Calculated properties

- amorphous In-Ga-Zn-O (In:Ga:Zn = 3:1:2), O atom (bonded to 2 In and 1 Ga at 1.99 to 2.32 Å), defect-free, melt-quenched sample 2: HSE06 on r2SCAN geometries (remark: such values missed their lab check; a learned potential made the glass) C_Q(¹⁷O) 4.68 MHz
- aqueous oxidation of the Si-H bond of Si-H at a corner of a ten-atom cage cut from silicon and capped with H, as on a (111) face (a cluster model of silicon) by H2O2, reactants plus 3 explicit H2O, etchant conc. 1 M, multistep oxidative route: PBE0-D3(BJ)/SMD//B3LYP-D4 (remark: this method missed its lab check; the change with temperature is unreliable) log10 of the Eyring rate constant per bond (s⁻¹) at 80 °C and 1 M etchant -8.3
- TiO₂ in the rutile structure with Ti partially replaced by Ga and Mo (2 and 1, respectively, in 8 formula units), clamped single-domain crystal at 0 K, lowest-energy atomic arrangement found, optimized at zero stress, space group Imm2, referred to ideal rutile axes a ≤ b: LDA (remark: the same calculation in r2SCAN+rVV10 missed its lab check; the cell is polar, so this may be a frozen ferroelectric's response; undoped rutile TiO2 comes out much too soft) min. principal dielectric constant (static) 30.4, median eigenvalue of the static permittivity tensor ε_s 65.3, largest principal static dielectric constant 144
- non-crystalline SiO₂, one CH4 molecule, lowest-energy interstitial site of one cell, centre 3.24 Å from the nearest pristine host atom, shortest contact with the host H···O 2.65 Å: PBE0-D3(BJ) on r2SCAN+rVV10 geometries (remark: not checked against measurements; a learned potential made the glass) ΔE_sol (free gas → dissolved state, negative if exothermic) -0.34 eV
- monoclinic indium gallium zinc oxide (P2/m), vanadium substitutional on Ga, cation-ordered cell, M = 1 μB at charge +1, M = 2 μB at charge 0: r2SCAN (remark: one charge would lose its carrier to a band; such values missed their lab check) Franck–Condon energy E_FC in final charge state +1, from the ground-state geometry of initial charge state 0 1.03 eV, Huang–Rhys factor S for relaxation in charge state +1 from the geometry of charge state 0 29, 1D effective phonon energy ħΩ, charge +1, +1/0 CCD 30 meV, 1D effective phonon energy ħΩ, charge 0, +1/0 CCD 29 meV, photoluminescence linewidth at 0 K for recombination of a valence-band hole with the defect in charge state 0 0.42 eV
- pristine Ru(0001), reaction Hf(NMe2)4 → Hf(NMe2)3* + NMe2* (Hf(NMe2)4 = tetrakis(dimethylamido)hafnium) at a full inhibitor layer of acetylacetone (enol) (bound by Hacac → C5H7O2* + ½ H2; 2.5 per nm²), less one molecule per cell,, 1.57 nm² surface unit cell: rev-vdW-DF2//r2SCAN+rVV10 (remark: not checked against measurements; from a constrained structure, not a true saddle; the inhibitors move aside, over an unknown barrier) transition-state level, with the zero of energy at the separated reactants 0.94 eV, barrier height measured from the adsorbed state 1.76 eV, increase in TS energy caused by the inhibitor, relative to the uninhibited surface, each at its best site 3.50 eV
- beta-gallium oxide (C2/m, monoclinic), technetium at the gallium position, on the Ga site with 6 O neighbours at a mean 2.00 Å, net spin 1 μB at charge +3 and 2 μB at charge +2, in a metastable form at charge +3: HSE06 (2+/3+) defect level above the top of the valence band 0.22 eV, (2+/3+) defect level below the bottom of the conduction band 3.99 eV
- product complex of the gas-phase reaction Mo(N(CH3)2)4 + SiH3OH → Mo(N(CH3)2)3(OSiH3) + HN(CH3)2, singlet; second reactant: a molecular model of a lone silanol, in its smallest model; surface modeled: silica: ωB97X-D3(BJ) ΔS with respect to the free reactants at 298 K and 1 bar -188.5 J/(mol K), sum of Hirshfeld atomic charges Σq over the fragment from reactant 1 0.21 e
- rhombohedral Al₅Mo (R3̄c), off-center Cl on Mo's site: r2SCAN + defect scattering theory (remark: not checked against measurements) Tr(Δρ_0)/(3c) (c → 0) 68.0 μΩ cm per at.%, specific residual resistivity along the a axis (dilute limit) 72.3 μΩ cm per at.%, c-axis residual resistivity per atomic percent in the dilute limit 59.2 μΩ cm per at.%
- wurtzite GaN with Mg on 25% of the cation sites and W on 8.33% of the cation sites, stress-free, one quasi-random Ga32Mg12W4N48 cell: LDA (remark: the same calculation in r2SCAN+rVV10 missed its lab check; the gap is narrow, which makes responses unsure) high-frequency relative permittivity ε_∞ perpendicular to c 6.38, high-frequency dielectric constant parallel to the c axis 6.58
- Si dangling bond with three C neighbors and an added F atom near the polar 4H-SiC/SiO₂ interface, 0.8 Å from the SiO₂/4H-SiC(0001) Si-face interface (interface 1), on the 4H-SiC side: HISS (remark: one site in one model; the site was built around H, so may be tight; a lower structure may be missing; not checked against measurements) E_bind of F (isolated-atom reference, positive = stable against loss of the atom), same charge 0 with and without the atom 6.02 eV, binding energy with respect to free atomic fluorine (positive when bound) for E_F at the valence band edge of 4H-SiC 4.03 eV, BE w.r.t. free F atom (positive = bound, midgap E_F in 4H-SiC) 5.86 eV, E_b vs. free F atom (E_F = E_c of 4H-SiC, > 0 if bound) 5.89 eV
- monoclinic hafnium dioxide, point defect Oᵢ, charge -1, spin 1/2, about C1 symmetry, nucleus: O with 3 Hf at 2.05 to 2.10 Å, 4.44 Å from the atom with the most spin: HSE06 (remark: this charge is never the stable one) ¹⁷O Fermi contact term -4.91 MHz, b(¹⁷O) in A∥ = a + 2b -2.92 MHz, ¹⁷O nuclear quadrupole coupling e²Qq/h -0.86 MHz, EFG asymmetry parameter η 0.84, atomic spin population (Voronoi partitioning) 0.016 electrons, l = 0 projected spin population in the atom's PAW sphere 0.001 electrons
- solid Co(C8H8)(C5H5) (C8H8 has SMILES C1=CC=CC=CC=C1), molecular crystal, space group P21/c, 4 formula units per primitive cell: r2SCAN-D4//rev-vdW-DF2 (remark: the same calculation in rev-vdW-DF2 missed its lab check on differences between like compounds) energy of sublimation in the static-lattice approximation 90.5 kJ mol⁻¹, sublimation enthalpy at 298 K from the static energy with a −2RT correction 85.6 kJ mol⁻¹, D4 term of the sublimation energy excluding zero-point and thermal effects 57.7 kJ mol⁻¹
- the gas-phase insertion AlF3 + SiH2 → Al(SiH2F)F2: r2SCAN-D4//ωB97X-D3(BJ) (remark: the same calculation in ωB97M-V missed its lab check on activation energies) 298 K enthalpy of the transition structure for elementary step 2 of 2 on the singlet PES relative to infinitely separated reactants -156.6 kJ mol⁻¹
- substoichiometric polar Pca2_1 HfO₂ with uncompensated oxygen vacancies occupying 3.12% of the O sublattice, (111)-oriented film, 0% biaxial strain, Hf₃₂O₆₂ supercell: r2SCAN (remark: not checked against measurements) a-axis length 5.243 Å, b lattice parameter 5.028 Å, c-axis lattice constant 5.041 Å
- (100) facet of LiF, ligand transfer F* + Al(CH3)3 → CH3* + AlF(CH3)2, which hands CH3 to a top Li atom (originally bonded to 5 F), surface unit cell of 1.18 nm²: ωB97M-V//r2SCAN+rVV10 (remark: not checked against measurements; the ligand ends on another atom) reaction energy from the separated reactants to the separated products 1.45 eV
- zircon (ZrSiO₄), point defect Y_Si: r2SCAN with HSE06 band edges (remark: the carriers may be the host's own; a charge may not be stable; less sure for a partly filled d or f shell; the host's gap may be too narrow; the carriers probably lie mostly on the host's atoms; this method missed its lab check) (2+/3+) defect level above the top of the valence band 0.33 eV, (2+/3+) defect level below the bottom of the conduction band 6.11 eV
- the gas-phase dissociative ionization e⁻ + GaMeBr → GaBr⁺ + CH3 + 2 e⁻: r2SCAN-D4//ωB97X-D3(BJ) (remark: not checked against measurements) thermochemical reaction threshold ΔE(0 K) 10.44 eV
- oxygen vacancy near the a-Al₂O₃/a-InGa₃Zn₂O₈ interface, 0.7 Å from interface 1 in a-Al₂O₃, coordinated by 3 Al: r2SCAN (remark: one site in one model; a lower structure may be missing; the same calculation in HSE06 missed its lab check) effective U for charge state +1 -1.03 eV
- the gas-phase dissociative ionization e⁻ + MoOFCl → MoOF⁺ + Cl + 2 e⁻: r2SCAN-D4//ωB97X-D3(BJ) (remark: not checked against measurements) thermochemical reaction threshold ΔE(0 K) 13.01 eV
- amorphous Al2O3 with 7.2 OH per nm², (3-aminopropyl)triethoxysilane adsorbed, 1.11 nm² cell: ωB97M-V//r2SCAN+rVV10 (remark: not checked against measurements; crowded by its periodic images; one patch of a glass that a learned potential made; the slab has a lower form) energy of molecular adsorption, with negative values meaning bound -2.40 eV
- C54 TiSi2(001) / 4 atomic planes of bcc W(110) / C54 TiSi2(001) junction, layer sequence from the bottom, lattice-matched with 4:11:4 surface cells, maximum strain of 2.2%, close-packed rows rotated 13° and 13°, each relative to the crystal below, lattice parameters a < b < c: r2SCAN (remark: an idealized interface) interlayer spacing (between the lower TiSi2 and the W) 2.25 Å, smallest nearest-neighbour Si–W separation between the lower TiSi₂ crystal and the tungsten 2.46 Å, smallest nearest-neighbour Ti–W separation between the lower TiSi₂ crystal and the tungsten 2.57 Å
- pristine Mo(110), reaction MoO2Cl2 → MoO2Cl* + Cl* at a full inhibitor layer of methoxytrimethylsilane (bound by SiMe3(OMe) → SiC4H11O* + ½ H2; 2.6 per nm²), 1.54 nm² surface unit cell: rev-vdW-DF2//r2SCAN+rVV10 (remark: not checked against measurements) ΔE, separated reactants → adsorbed products -4.42 eV
- first transition state for Si-N bond cleavage in the silicon nitride cluster model Si(NH₂)₂F-NHSiH₃ by H₃PO₄ in water, 1 further explicit water, etchant at 1 mol/L, associative path; at this point: Si-O forms: ωB97M-V/SMD//B3LYP-D4 Si-N Wiberg bond order (bond to the leaving group) 0.85, q_IAO(central Si) 1.89 e, IAO charge q(N) of the leaving atom -1.20 e, bond order (Wiberg) of the nascent Si–O bond 0.07